Computed values

crystal & space group & case & functional & theoretical bandgap energy [eV] \\
\hline
HfTaCN & R-3m & (11-20) surface, 7.9 Å film & HISS & 0.0 \\